{"compound": "hexagonal SiC", "space_group": "#186", "system": "6H, uniaxial tensile stress along [2-1-10]", "method": "DFT-r2SCAN", "transverse strain ε_⊥ orthogonal to [0001] and the load under an applied tensile strain of 30% [%]": -7.3, "transverse strain ε_⊥ orthogonal to [0001] and the load under an applied tensile strain of 32.5% [%]": -8.2, "transverse strain ε_⊥ orthogonal to [0001] and the load under an applied tensile strain of 35% [%]": -9.0, "transverse strain ε_⊥ orthogonal to [0001] and the load under an applied tensile strain of 37.5% [%]": -9.9}
{"compound": "rhombohedral Sb2Te3", "space_group": "#166", "system": "tetradymite structure, uniaxial tensile stress along [10-10]", "method": "r2SCAN+rVV10", "remark": "past the first instability in r2SCAN+rVV10", "transverse strain ε_⊥ orthogonal to [-12-10] and the load under an applied tensile strain of 20% [%]": -12.3, "transverse strain ε_⊥ orthogonal to [-12-10] and the load under an applied tensile strain of 22.5% [%]": -14.0, "transverse strain ε_⊥ orthogonal to [-12-10] and the load under an applied tensile strain of 23.5% [%]": -14.3, "transverse strain ε_⊥ orthogonal to [-12-10] and the load under an applied tensile strain of 25% [%]": -14.8, "transverse strain ε_⊥ orthogonal to [-12-10] and the load under an applied tensile strain of 27.5% [%]": -15.4}
{"compound": "tetragonal Nb-Al compound NbAl3", "space_group": "#139", "system": "TiAl3-type (D022) structure, pulled in tension along [100] under a constant hydrostatic pressure of 4 GPa, other stresses allowed to relax, with stress and strain zeroed at the pressurized state", "method": "DFT-r2SCAN", "lateral strain in the [010] direction at 1% elongation [%]": -0.4, "lateral strain in the [010] direction at 2.5% elongation [%]": -0.9, "lateral strain in the [010] direction at 5% elongation [%]": -1.7, "lateral strain in the [010] direction at 7.5% elongation [%]": -2.5, "lateral strain in the [010] direction at 10% elongation [%]": -3.3, "lateral strain in the [010] direction at 12.5% elongation [%]": -4.2}
{"compound": "VN", "space_group": "Fm-3m", "system": "in tension along [111], other stresses relaxed", "method": "DFT-r2SCAN", "remark": "in r2SCAN the structure is unstable, or nearly so, even before it's strained", "lateral strain in the [1-10] direction at 15% elongation [%]": -4.6, "lateral strain in the [1-10] direction at 17.5% elongation [%]": -5.2, "lateral strain in the [1-10] direction at 20% elongation [%]": -5.7, "lateral strain in the [1-10] direction at 22.5% elongation [%]": -6.1, "lateral strain in the [1-10] direction at 25% elongation [%]": -6.6, "lateral strain in the [1-10] direction at 27.5% elongation [%]": -7.0}
{"compound": "orthorhombic molybdenum carbide Mo2C", "space_group": "#60", "system": "uniaxial tension along [001] in the ζ-Fe2N-type cell (a < c < b), remaining stress components fully relaxed", "method": "DFT-r2SCAN", "lateral strain in the [100] direction at 1% elongation [%]": -0.4, "lateral strain in the [100] direction at 2.5% elongation [%]": -0.9, "lateral strain in the [100] direction at 5% elongation [%]": -1.7, "lateral strain in the [100] direction at 7.5% elongation [%]": -2.5, "lateral strain in the [100] direction at 10% elongation [%]": -3.1, "lateral strain in the [100] direction at 12.5% elongation [%]": -3.7}
{"compound": "tetragonal Ti-Al compound TiAl", "space_group": "#123", "system": "L1_0 structure under [001] compression, free to relax in all other stress components", "method": "DFT-r2SCAN", "lateral strain normal to both the load axis and [100] at 0.8% axial compression [%]": 0.3, "lateral strain normal to both the load axis and [100] at 2% axial compression [%]": 0.7, "lateral strain normal to both the load axis and [100] at 4% axial compression [%]": 1.4, "lateral strain normal to both the load axis and [100] at 6% axial compression [%]": 2.2, "lateral strain normal to both the load axis and [100] at 8% axial compression [%]": 3.1, "lateral strain normal to both the load axis and [100] at 10% axial compression [%]": 4.0}
{"compound": "orthorhombic nickel germanide NiGe", "space_group": "#62", "system": "MnP structure with b < a < c, under uniaxial tensile stress in the [010] direction", "method": "DFT-r2SCAN", "lateral strain in the [100] direction at 1% elongation [%]": -0.4, "lateral strain in the [100] direction at 2.5% elongation [%]": -1.1, "lateral strain in the [100] direction at 5% elongation [%]": -2.3, "lateral strain in the [100] direction at 7.5% elongation [%]": -3.3, "lateral strain in the [100] direction at 8.8% elongation [%]": -3.7, "lateral strain in the [100] direction at 10% elongation [%]": -4.1}
{"compound": "cubic BAs", "space_group": "#216", "system": "under uniaxial compression along [111], all other stress components relaxed", "method": "DFT-r2SCAN", "lateral strain normal to both the load axis and [1-10] at 0.8% axial compression [%]": 0.1, "lateral strain normal to both the load axis and [1-10] at 2% axial compression [%]": 0.2, "lateral strain normal to both the load axis and [1-10] at 4% axial compression [%]": 0.4, "lateral strain normal to both the load axis and [1-10] at 6% axial compression [%]": 0.7, "lateral strain normal to both the load axis and [1-10] at 8% axial compression [%]": 1.0, "lateral strain normal to both the load axis and [1-10] at 10% axial compression [%]": 1.4}
{"compound": "hexagonal vanadium aluminum carbide V2AlC", "space_group": "#194", "system": "MAX phase, uniaxial tension along [10-10], all other stress components relaxed", "method": "DFT-r2SCAN", "lateral strain in the [-12-10] direction at 15% elongation [%]": -1.3, "lateral strain in the [-12-10] direction at 17.5% elongation [%]": -1.5, "lateral strain in the [-12-10] direction at 20% elongation [%]": -1.6, "lateral strain in the [-12-10] direction at 22.5% elongation [%]": -1.8, "lateral strain in the [-12-10] direction at 25% elongation [%]": -1.9, "lateral strain in the [-12-10] direction at 27.5% elongation [%]": -2.0}
{"compound": "tetragonal Cu-Al compound CuAl2", "space_group": "#140", "system": "C16-type structure, tensile axis [001], uniaxial stress state", "method": "DFT-r2SCAN", "transverse strain ε_⊥ orthogonal to [100] and the load under an applied tensile strain of 7.5% [%]": -2.1}
{"compound": "cubic barium fluoride BaF2", "space_group": "#225", "system": "C1 (fluorite) structure, fully relaxed tensile deformation in the [110] direction", "method": "DFT-r2SCAN", "lateral strain in the [001] direction at 15% elongation [%]": -3.3}
{"compound": "cubic Co-Al compound CoAl", "space_group": "#221", "system": "[100] tensile test at a constant confining pressure of 4 GPa, other stresses relaxed, stress and strain measured from the hydrostatically compressed state", "method": "DFT-r2SCAN", "remark": "run without spin, though a magnetic state lies lower at the highest stress", "lateral strain in the [010] direction at 15% elongation [%]": -4.3, "lateral strain in the [010] direction at 17.5% elongation [%]": -5.1, "lateral strain in the [010] direction at 20% elongation [%]": -5.8, "lateral strain in the [010] direction at 22.5% elongation [%]": -6.5, "lateral strain in the [010] direction at 25% elongation [%]": -7.1}
{"compound": "orthorhombic hafnium oxide HfO2", "space_group": "#29", "system": "polar orthorhombic, shortest axis b and longest a, tensile loading along [010] with the other five stress components relaxed", "method": "DFT-r2SCAN", "lateral strain in the [100] direction at 15% elongation [%]": -4.5, "lateral strain in the [100] direction at 16.2% elongation [%]": -4.8, "lateral strain in the [100] direction at 17.5% elongation [%]": -5.0}
{"compound": "cubic zinc sulfide ZnS", "space_group": "#216", "system": "under [100] uniaxial tensile stress", "method": "DFT-r2SCAN", "lateral strain in the [010] direction at 30% elongation [%]": -7.2}
{"compound": "trigonal Ni-Al compound Ni2Al3", "space_group": "#164", "system": "D5₁₃ structure, uniaxial tension along [0001], all other stress components relaxed", "method": "DFT-r2SCAN", "transverse strain ε_⊥ orthogonal to [2-1-10] and the load under an applied tensile strain of 15% [%]": -2.9, "transverse strain ε_⊥ orthogonal to [2-1-10] and the load under an applied tensile strain of 17.5% [%]": -3.3, "transverse strain ε_⊥ orthogonal to [2-1-10] and the load under an applied tensile strain of 20% [%]": -3.7, "transverse strain ε_⊥ orthogonal to [2-1-10] and the load under an applied tensile strain of 22.5% [%]": -4.1, "transverse strain ε_⊥ orthogonal to [2-1-10] and the load under an applied tensile strain of 25% [%]": -4.5}
{"compound": "Ge", "space_group": "#227", "system": "ordered alloy with O on 1 of 16 Ge sites, neutral Imm2 Ge15O cell, uniaxial tension along [111], other stress components relaxed", "method": "DFT-r2SCAN", "remark": "the cell distorts with no load, and only one orientation of that was followed", "lateral strain in the [01-1] direction at 15% elongation [%]": -1.5, "lateral strain in the [01-1] direction at 17.5% elongation [%]": -1.6, "lateral strain in the [01-1] direction at 20% elongation [%]": -1.8, "lateral strain in the [01-1] direction at 22.5% elongation [%]": -1.7}
{"compound": "cubic potassium tantalum oxide KTaO3", "space_group": "#221", "system": "cubic perovskite, uniaxial tensile stress along [100], all other stress components zero", "method": "DFT-r2SCAN", "remark": "past the first instability in r2SCAN", "transverse strain ε_⊥ orthogonal to [010] and the load under an applied tensile strain of 1% [%]": -0.1, "transverse strain ε_⊥ orthogonal to [010] and the load under an applied tensile strain of 2.5% [%]": -0.4, "transverse strain ε_⊥ orthogonal to [010] and the load under an applied tensile strain of 5% [%]": -0.7, "transverse strain ε_⊥ orthogonal to [010] and the load under an applied tensile strain of 7.5% [%]": -1.0, "transverse strain ε_⊥ orthogonal to [010] and the load under an applied tensile strain of 10% [%]": -1.3, "transverse strain ε_⊥ orthogonal to [010] and the load under an applied tensile strain of 12.5% [%]": -1.5}
{"compound": "tetragonal barium titanium oxide BaTiO3", "space_group": "#99", "system": "tetragonal perovskite structure, tensile loading in the [101] direction, all other stress components relaxed", "method": "DFT-r2SCAN", "remark": "in r2SCAN the structure is unstable, or nearly so, even before it's strained", "lateral strain in the [010] direction at 10% elongation [%]": -4.0, "lateral strain in the [010] direction at 12.5% elongation [%]": -5.0}
{"compound": "cubic cobalt silicide CoSi", "space_group": "#198", "system": "B20 structure, [111] uniaxial tensile loading, lateral stresses relaxed to zero", "method": "DFT-r2SCAN", "transverse strain ε_⊥ orthogonal to [2-1-1] and the load under an applied tensile strain of 1% [%]": -0.3, "transverse strain ε_⊥ orthogonal to [2-1-1] and the load under an applied tensile strain of 2.5% [%]": -0.6, "transverse strain ε_⊥ orthogonal to [2-1-1] and the load under an applied tensile strain of 5% [%]": -1.3, "transverse strain ε_⊥ orthogonal to [2-1-1] and the load under an applied tensile strain of 7.5% [%]": -1.8, "transverse strain ε_⊥ orthogonal to [2-1-1] and the load under an applied tensile strain of 10% [%]": -2.4, "transverse strain ε_⊥ orthogonal to [2-1-1] and the load under an applied tensile strain of 12.5% [%]": -3.0}
{"compound": "Ti2AlC", "space_group": "P63/mmc", "system": "MAX-phase structure, in tension along [0001], other stresses relaxed", "method": "DFT-r2SCAN", "transverse strain ε_⊥ orthogonal to [2-1-10] and the load under an applied tensile strain of 1% [%]": -0.1, "transverse strain ε_⊥ orthogonal to [2-1-10] and the load under an applied tensile strain of 2.5% [%]": -0.4, "transverse strain ε_⊥ orthogonal to [2-1-10] and the load under an applied tensile strain of 5% [%]": -0.6, "transverse strain ε_⊥ orthogonal to [2-1-10] and the load under an applied tensile strain of 7.5% [%]": -0.9, "transverse strain ε_⊥ orthogonal to [2-1-10] and the load under an applied tensile strain of 10% [%]": -1.2, "transverse strain ε_⊥ orthogonal to [2-1-10] and the load under an applied tensile strain of 12.5% [%]": -1.6}
{"compound": "cubic Co", "space_group": "#225", "system": "under [110] uniaxial tensile stress", "method": "DFT-PBEsol", "lateral strain in the [001] direction at 1% elongation [%]": -0.6, "lateral strain in the [001] direction at 2.5% elongation [%]": -1.5, "lateral strain in the [001] direction at 5% elongation [%]": -3.4}
{"compound": "cubic Cu-Pd compound CuPd", "space_group": "#221", "system": "under [100] uniaxial tensile stress", "method": "DFT-r2SCAN", "remark": "past the first instability in r2SCAN", "lateral strain in the [010] direction at 7.5% elongation [%]": -3.3, "lateral strain in the [010] direction at 8.8% elongation [%]": -3.9, "lateral strain in the [010] direction at 10% elongation [%]": -4.4}
{"compound": "cubic cadmium sulfide CdS", "space_group": "#216", "system": "under [100] uniaxial tensile stress", "method": "DFT-r2SCAN", "remark": "past the first instability in r2SCAN", "transverse strain ε_⊥ orthogonal to [010] and the load under an applied tensile strain of 55% [%]": -14.3, "transverse strain ε_⊥ orthogonal to [010] and the load under an applied tensile strain of 57.5% [%]": -16.6}
{"compound": "trigonal Si3N4", "space_group": "#159", "system": "α-Si3N4-type, uniaxial tension along [0001], other stresses relaxed", "method": "DFT-r2SCAN", "lateral strain in the [1-100] direction at 1% elongation [%]": -0.2, "lateral strain in the [1-100] direction at 2.5% elongation [%]": -0.5, "lateral strain in the [1-100] direction at 5% elongation [%]": -1.1, "lateral strain in the [1-100] direction at 7.5% elongation [%]": -1.6, "lateral strain in the [1-100] direction at 10% elongation [%]": -2.2, "lateral strain in the [1-100] direction at 12.5% elongation [%]": -2.7}